First-principles data

DFT (PBEsol) predicts that the (010) facet of BaIr2Sn2 [Fddd, no. 70] (11.5 Å film) has a D(E) averaged from about 0.2 eV below to about 0.2 eV above E_F of 0.541 states/eV per atom.
DFT (PBEsol) gives the (100) facet of Cs2IrCl4Br2 [I4/mmm, no. 139] (11.1 Å film) a D(E) averaged from about 0.2 eV below to about 0.2 eV above E_F of 0.833 states/eV per atom, an electron spin polarization in an energy window around E_F of -75.43 % and a maximum local spin moment of 0.568 μ_B.
r2SCAN+SOC gives the (100) surface of MgScHf [P4/nmm] (11.1 Å film) a D(E) averaged from about 0.2 eV below to about 0.2 eV above E_F of 1.010 states/eV per atom.
optB88-vdW predicts that the (110) facet of inverse Heusler Fe2CoAl (9.9 Å film) has a D(E) averaged from about 0.2 eV below to about 0.2 eV above E_F of 0.903 states/eV per atom, an electron spin polarization in an energy window around E_F of -43.81 % and a maximum local spin moment of 2.584 μ_B.
r2SCAN+SOC gives the (001) surface of TaCu [P4/nmm] (15.1 Å film) a D(E) averaged from about 0.2 eV below to about 0.2 eV above E_F of 1.009 states/eV per atom.
r2SCAN meta-GGA gives the (10-10) facet of Pd7Ag2 [P-31m, no. 162] (8.3 Å film) a D(E) averaged from about 0.2 eV below to about 0.2 eV above E_F of 1.443 states/eV per atom.
optB86b-vdW gives the (010) facet of Y6CSe3S2 [C2/m, no. 12] (17.4 Å film) a D(E) averaged from about 0.2 eV below to about 0.2 eV above E_F of 0.534 states/eV per atom.
r2SCAN meta-GGA predicts that the (100) facet of D1a TiCu4 (11.6 Å film) has a D(E) averaged from about 0.2 eV below to about 0.2 eV above E_F of 0.512 states/eV per atom.
r2SCAN meta-GGA predicts that the (10-10) surface of Ba3MnSb2O6 [P-3m1] (5.0 Å film) has a D(E) averaged from about 0.2 eV below to about 0.2 eV above E_F of 0.303 states/eV per atom, an electron spin polarization in an energy window around E_F of 93.21 % and a maximum local spin moment of 3.318 μ_B.
AM05 predicts that the (110) surface of Ni5Ge [Cmme] (6.0 Å film) has a D(E) averaged from about 0.2 eV below to about 0.2 eV above E_F of 1.578 states/eV per atom, an electron spin polarization in an energy window around E_F of -51.91 % and a maximum local spin moment of 0.445 μ_B.
DFT (PBEsol) predicts that the (010) facet of IrCo5 [Cm, no. 8] (5.1 Å film) has a D(E) averaged from about 0.2 eV below to about 0.2 eV above E_F of 1.247 states/eV per atom, an electron spin polarization in an energy window around E_F of -54.19 % and a maximum local spin moment of 1.960 μ_B.
AM05 gives the (010) facet of ordered W0.5Mo0.5 [Amm2, no. 38] (8.9 Å film) (remark: doubtful) a D(E) averaged from about 0.2 eV below to about 0.2 eV above E_F of 0.879 states/eV per atom.